## phosphorus-doped germanium (Fd-3m) with a substitutional dopant concentration of 8.1×10²⁰ cm⁻³ (1.85 at.%), periodic neutral impurities, r2SCAN lattice of the undoped host, spin-orbit coupling neglected, conduction band minimum taken at the L point
r²SCAN results
remark: not checked against measurements
conduction valley offset ΔEΓ from the band edge (undoped host): -0.062 eV
position of the conduction band's Δ minimum (k = 0.81 ΓX) with respect to Ec before doping: 0.346 eV
doping-induced shift of the conduction band valley at 0.81 of the way from Γ to X relative to the band edge: 0.050 eV

## PH₃/α-cristobalite SiO₂(101) with 4.9 F nm⁻², not dissociated, surface concentration 0.61E14 cm-2
r2SCAN+rVV10 results
Bader net charge on the adsorbed molecule or its fragments: 0.03 e
vacuum level shift ΔE_vac due to adsorption: -0.17 eV

## a-InGaZnO₄ containing one V_O, electron chemical potential at the CBM, ½O₂ as the reservoir
r²SCAN results
remark: a learned potential made the glass; not checked against measurements
σ over samples of min E_f + Em (long-range), charge +2: 0.22 eV

## SiHCl₂(ads) → SiHCl(ads) + Cl(ads) on the Ni(111) surface
RPBE//rev-vdW-DF2 results
forward activation barrier from the adsorbed reactant: 0.08 eV

## otherwise clean Si(001)-(2×1) surface, reaction Si2H5* → SiH(SiH3)* + H* (decomposition of an adsorbed fragment; the group's H moves to a surface Si atom that is two bonds from its site, and its Si atom bonds to a surface Si atom that is two bonds from its site) at the two atoms of one dimer (Si-Si2H5 and Si-H), lateral cell area of 2.36 nm²
HSE06-D3(BJ)//r2SCAN+rVV10 results
remark: not checked against measurements; a bare dimer is flat rather than buckled in some state; its electronic state is in doubt; other bonds change too
reaction energy (ΔE_rxn): -0.52 eV

## gas-phase dissociation IMe → C4H5N2 (SMILES C[N+]1=[C-][N]C=C1) + CH3, parent molecule: 1,3-dimethylimidazol-2-ylidene
ωB97M-V//ωB97X-D3(BJ) results
remark: not checked against measurements
BDE(0 K): 3.33 eV

## OH-terminated 4H-SiC(0001) (one OH per surface Si atom), MoF6 adsorbed, slab cell with a surface area of 0.98 nm²
transition-state theory on r2SCAN+rVV10 results
remark: not checked against measurements; an electron probably moves on adsorption; on the hexagonally stacked one of this polytype's two terraces
activation energy for molecular desorption from the Arrhenius equation at 250 °C: 0.24 eV
log10 of the prefactor of molecular desorption in s⁻¹ at 250 °C: 14.8
log10 of the molecular desorption rate constant in s⁻¹ at 150 °C: 11.9
log10 of the molecular desorption rate constant in s⁻¹ at 250 °C: 12.5
log10 of the molecular desorption rate constant in s⁻¹ at 350 °C: 12.8
log10 of the molecular desorption rate constant in s⁻¹ at 450 °C: 13.0

## bare TiN(100), butanethiol adsorbed, 1.16 nm² cell
r2SCAN+rVV10 results
d(S_ads–Ti_surf), shortest: 2.68 Å
total Bader charge of the adsorbed molecule: -0.04 e

## Ir in Fm-3m, Br interstitial, p(Br₂) = 1 bar, compound formation neglected
r²SCAN results
remark: not checked against measurements; the small cell strains the interstitial, raising its energy
base-10 logarithm of the solid solubility of bromine at 100 °C in atoms per matrix atom: -154.7
base-10 logarithm of the solid solubility of bromine at 400 °C in atoms per matrix atom: -88.1
base-10 logarithm of the solid solubility of bromine at 800 °C in atoms per matrix atom: -57.2

## otherwise H-saturated Si(001)(2×1), reaction SiH3CH3(g) → SiH3* + CH3* (dissociative adsorption) at the two atoms of one dimer (bare Ge and bare Ge), lateral cell area of 2.36 nm²
r2SCAN+rVV10 results
remark: this method missed its lab check on barriers
activation barrier from the adsorbed state: 1.49 eV
apparent barrier referenced to separated reactants: 1.01 eV
barrier for the reverse reaction: 2.74 eV
overall energy barrier (largest rise from any state to a later one): 1.49 eV

## gaseous CoCl(AsH3), name: (arsine)chlorocobalt
ωB97M-V//ωB97X-D3(BJ) results
remark: not checked against measurements; a ground state's spin is unsure; spin-contaminated
adiabatic electron affinity (AEA): 0.47 eV

## SiHBr₂ adsorbate on Mo₃Si(110), Si-terminated
rev-vdW-DF2 results
remark: this method missed its lab check
formation energy w.r.t. HBr(g) + SiH₄(g) + H₂(g): -3.02 eV

## bare Mo(110), reaction Me* → CH2* + H* (ligand's decomposition on a metal; following CH4 → Me* + H), 1.12 nm² cell
RPBE//r2SCAN+rVV10 results
activation barrier: 0.69 eV
barrier for the reverse reaction: 0.80 eV

## slab of AlN(0001) passivated with NH₂ on ¾ of its uppermost Al atoms and NH₃ on the remaining ¼, at an added HF coverage of 4.0 per nm², A = 1.00 nm² per surface cell
r2SCAN+rVV10 results
remark: the polar slab has an unscreened field
broken back-bond count per simulation cell: 0.0

## the second transition state in the aqueous oxidation of the Si-H bond of Si(OSiH3)3-H (a cluster model of silicon's native oxide) by HOCl, 3 further explicit waters, etchant at 1 mol/L, multistep oxidation; at this point: H-O forms, Si-H breaks and O-Cl breaks
B3LYP-D4/C-PCM results
Si–H(leaving group) distance: 1.584 Å
imaginary frequency magnitude: 397 cm^-1

## single Ti atom on freestanding pristine monolayer 1T-PtS₂
r2SCAN+rVV10 results
remark: this method missed its lab check; may not be converged
saddle-point energy for passing through, measured from the free-atom limit: -3.71 eV
transition-state energy of through-layer migration, bulk titanium as reference: 1.16 eV